DFT results

With r2SCAN, we obtain for Co_Zr in monoclinic ZrO2 (spin-polarized, total moment 5 μB at charge state +2 and 4 μB at charge state +1) (remark: the same atoms are lower as another defect; the spin is unsure; one charge would lose its carrier to a band; such values missed their lab check) an accepting-mode phonon energy ħΩ for charge state +2, along the +2/+1 configuration coordinate of 30 meV, a ΔE_rel at q = +1, initial geometry q = +2 of 0.82 eV, a dimensionless Huang–Rhys coupling constant S for the defect relaxing in charge state +1 from its charge +2 geometry of 18, an accepting-mode phonon energy ħΩ for charge state +1, along the +2/+1 configuration coordinate of 37 meV and a 0 K emission peak width (FWHM) for capture of a CBM electron by the +2 charge state of 0.45 eV. Calculations on SiI2OH* dissociation to SiI2* + OH* on Si-terminated WSi2(112) (tetragonal phase) with optB88-vdW//rev-vdW-DF2 (remark: not checked against measurements; a pose with a barely broken bond is lower) yield an energy change of the surface reaction, each species adsorbed on its own of -0.32 eV. With r2SCAN-D4/SMD//B3LYP-D4, we obtain for aqueous-phase rupture of the Si–O linkage in Si(OH)F2-OSiH3, a cluster mimicking SiO2, by HF2⁻ in the presence of NH4⁺ (3 additional explicit water molecules, 1 M preassociated etchant, associative pathway) (remark: this method missed its lab check) a ΔG‡(25 °C, largest rise from reactants or any earlier minimum) of 36.8 kJ/mol and a log10 of the pseudo-first-order Eyring rate constant per bond in s⁻¹ at 25 °C and 1 mol/L preassociated etchant of 6.3. With optB88-vdW//rev-vdW-DF2, we obtain for the loss of one F atom from adsorbed BF3 to the Ru(0001) surface, leaving BF2* and F* (remark: the same calculation in rev-vdW-DF2 missed its lab check) a transition-state energy relative to the adsorbed reactant of 0.70 eV and a transition-state energy relative to the gas-phase reactant of 0.44 eV. Calculations on the reaction N-SiH(NMe2)2* + H → N-SiH(NMe2)(NMeCH2)* + H2 (hydrogen abstraction by a radical; following N-H* + SiH(NMe2)3 → N-SiH(NMe2)2* + HNMe2; the grafted Si is bonded to one NH of the surface) on NH2/NH-terminated β-Si3N4(0001) (6.0 NH2 nm⁻², 6.0 NH nm⁻²) (1.50 nm² surface cell) with r2SCAN+rVV10 yield a d(H–H) at the TS (bond formed) of 1.17 Å, a transition-state interatomic distance of the C–H bond broken in the reaction of 1.21 Å and a lower bound on the imaginary vibrational wavenumber of the transition state of 437 cm⁻¹. Calculations on CdAg2Mg (Fm-3m, cubic) with r2SCAN (remark: not checked against measurements) yield a squared free-carrier (Drude) plasma energy of 76.5 eV². Calculations on a single Au adatom on a free monolayer of MoS2, with one top S in 16 missing (unreacted with the surface) with PBEsol (remark: the same calculation in r2SCAN+rVV10 missed its lab check) yield an energy gain on adsorption of an isolated atom, E(slab) + E(free atom) − E(adatom/slab) of 3.22 eV. With DD-r2SCAN, we obtain for Cd_Hf in monoclinic HfO2 (spin-polarized, total moment 1 μB at charge state -1 and 0 μB at charge state -2) (remark: one charge is never the lowest (negative U); such values missed their lab check) a ΔE_rel at q = -1, initial geometry q = -2 of 1.06 eV, a dimensionless Huang–Rhys coupling constant S for the defect relaxing in charge state -1 from its charge -2 geometry of 33, an accepting-mode phonon energy ħΩ for charge state -1, along the -1/-2 configuration coordinate of 26 meV, a ΔE_rel at q = -2, initial geometry q = -1 of 1.36 eV, a dimensionless Huang–Rhys coupling constant S for the defect relaxing in charge state -2 from its charge -1 geometry of 40 and an accepting-mode phonon energy ħΩ for charge state -2, along the -1/-2 configuration coordinate of 29 meV. Calculations on an In atom (bonded to 5 O; to 6 O without the defect; 2.33 Å from the defect) at an O vacancy holding one H (charge +1; as H on metal; the missing O was bonded to 4 In; nearest metals In at 2.1 Å, In at 2.2 Å, In at 2.3 Å, In at 2.6 Å and In at 3.5 Å) in a-In–Ga–Zn–O with cation ratio In:Ga:Zn = 10:1:1 with LAK on r2SCAN geometries (remark: such values missed their lab check, which had only other elements; a learned potential made the glass) yield a C_Q(¹¹⁵In) of -191 MHz. Calculations on the aqueous cleavage of the Si-N bond of Si(OH)3-NH2 (a cluster model of silicon nitride) by water (1 further explicit water, in pure water, associative path) with r2SCAN-D4/SMD//B3LYP-D4 (remark: this method missed its lab check; the change with temperature is unreliable; ωB97M-V's Si-N barriers are far below those from measured etch rates) yield a log₁₀(k_TST/s⁻¹) per bond (pure H₂O, 80 °C) of 4.4 and a log₁₀(k_TST/s⁻¹) per bond (pure H₂O, 160 °C) of 4.4. With r2SCAN+rVV10, we obtain for monoclinic ZrO2 (P21/c) missing 6.25% of its O atoms, with the resulting vacancies uncompensated (Zr32O60 supercell, zero stress) (remark: not checked against measurements) an average low-frequency dielectric constant at constant strain of 20.5, an ε_∞ (mean) of 6.24, a lowest principal static κ at fixed strain of 16.6, an ε_2^S (static, ε_1^S ≤ ε_2^S ≤ ε_3^S, principal values) of 21.6 and a maximum principal static dielectric constant, strain-clamped of 23.1. Calculations on the etch step (*Ge)2(*GeBr)GeBr + Br2(g) → (*Ge)2GeBr2 + *GeBr2 (Br2 breaking the Ge-Ge dimer bond) on Br-terminated Ge(100)-(2×1) (one Br per dimer atom) (1.28 nm² surface cell) with HSE06-D3(BJ)//r2SCAN+rVV10 (remark: r2SCAN+rVV10 missed its lab check on barriers; a lower path may exist) yield an energy barrier from the adsorbed reactants to the transition state of 0.64 eV, a TS energy relative to isolated reactants of 0.34 eV, an E_a,rev of 0.89 eV and a largest energy rise from any state to a later one on the reaction profile (overall barrier) of 0.70 eV. Calculations on the reaction Mo(CH3C(CH2)(CH3)N)((CH3)3CN)* → Mo((CH3)3CN)* + CH3C(CH2)(CH3)N* on Si-terminated tetragonal MoSi2(112) with harmonic transition-state theory on optB88-vdW//rev-vdW-DF2 (remark: the same calculation in rev-vdW-DF2 missed its lab check on barriers; the surface itself rearranges; a much lower path may exist; no saddle, and the path may rise further) yield a log10 of the reverse rate constant in s⁻¹ at 300 °C, per site at unit coverages of 2.8. With harmonic transition-state theory on optB88-vdW//rev-vdW-DF2, we obtain for dissociation of adsorbed CH into C and H adatoms on the Al-terminated RuAl(100) surface (remark: the same calculation in rev-vdW-DF2 missed its lab check on barriers; the barrier may be too low, as DFT didn't follow the whole path) a log10 k_fwd (s⁻¹) at 200 °C of -2.0, a log10 k_fwd (s⁻¹) at 300 °C of 0.6, a log10 k_fwd (s⁻¹) at 400 °C of 2.4 and a log10 of the reverse rate constant in s⁻¹ at 300 °C, per site at unit coverages of 4.0. With ωB97M-V//ωB97X-D3(BJ), we obtain for the gas-phase dissociation tBu-dad → (CH3)3CNCHCHN + tBu (parent molecule: 1,4-di-tert-butyl-1,4-diazabutadiene) (remark: not checked against measurements) an energy required to break the bond at T = 0 K of 3.17 eV. Calculations on a single Ir adatom on α-cristobalite SiO2(101) with 4.9 Si-H per nm² (including reactions with the surface) with r2SCAN+rVV10 (remark: this method missed its lab check; may include a change of the surface itself; it reacts with the surface, and a lower structure may well be missing) yield an energy gain on adsorption of an isolated atom, E(slab) + E(free atom) − E(adatom/slab) of 3.55 eV.